DFT results

PbSiGe2 (R3m) / PBE (remark: doubtful: it includes the strain energy of another functional's geometry) / heat of formation 0.26 eV atom⁻¹
Ge4TeSe3, two-dimensional crystal / PET-OMAD-S (machine-learned potential) / heat of formation -0.12 eV atom⁻¹
PdFeAs2Se2 (P2_1) / PBEsol / heat of formation -0.40 eV atom⁻¹
BiBaLi (P-6m2) / SevenNet-0 (machine-learned potential) / heat of formation -0.87 eV atom⁻¹
SnAl2Cd3O8 (Cm) / MACE-MPA-0 (machine-learned potential) / heat of formation -1.96 eV atom⁻¹
AlKTe2 (I4/mcm) / PBE+D3(BJ) / heat of formation -0.81 eV atom⁻¹
LiBC5 (Amm2) / PBE / heat of formation -0.24 eV atom⁻¹
Li2Pd4BiAsO8 (P4mm) / PBE / heat of formation -0.99 eV atom⁻¹
Sn2GeSiO8 (Imm2) / PBE (remark: doubtful: it includes the strain energy of another functional's geometry) / heat of formation -1.72 eV atom⁻¹
ZnMg2Si2GeP6 (Cm) / TPSS (remark: doubtful: it includes the strain energy of another functional's geometry) / heat of formation -0.21 eV atom⁻¹
MoGe2 (Pnma) / r2SCAN (remark: doubtful: it includes the strain energy of another functional's geometry) / heat of formation -0.17 eV atom⁻¹
GaRbF4 (I-4m2) / PBE (remark: doubtful: it includes the strain energy of another functional's geometry) / heat of formation -2.62 eV atom⁻¹